First-principles data

AlB2-type TbB2
functional: RPBE
lattice parameter a: 3.327 Å
lattice parameter c: 3.928 Å
expt.: a = 3.29, c = 3.878 Å (AlB2 type)

M-type hexaferrite BaFe12O19
functional: LDA
lattice parameter a: 5.490 Å
lattice parameter c: 21.926 Å
expt.: a = 5.889, c = 23.182 Å

full-Heusler Ru2TiSn
functional: r2SCAN+D4
lattice parameter a: 6.239 Å

Ag7PbP3S12 in P2_1/c
functional: HSE06+D3
lattice parameter a: 10.667 Å
cell length b: 9.733 Å
lattice parameter c: 20.880 Å
beta: 118.72 degrees